Calculated properties

trigonal Hf2 N5 Nb2 V1 (P3m1) | WC | theoretical band gap 0.00 eV
Ta2WCo (Fm-3m), on the lattice of Ta2WRu | rSCAN | theoretical band gap 0.00 eV
trigonal Al2 C2 Hf1 Ti3 (P3m1) | DFT-r2SCAN | theoretical band gap 0.00 eV
RbTaF6 (Fm-3m), +1% uniaxial strain along [111] | DFT-HSE06 | theoretical band gap 8.81 eV
rhombohedral As1 B5 P1 Sb3 (R3m) | DFT-PBEsol | theoretical band gap 0.44 eV
rhombohedral Mg3 S3 Se2 Zn2 (R3m), under 3 GPa pressure | DFT-HSE06 | theoretical band gap 3.33 eV
Hf3S3SeTe2 (P31m), +2.25% shear strain between [11-20] and [0001] | HSE06+D3(BJ) | theoretical band gap 0.49 eV
orthorhombic Ni1 Ru1 W2 (Pmm2), +2% [001] uniaxial strain | DFT-HSE06 | theoretical band gap 0.00 eV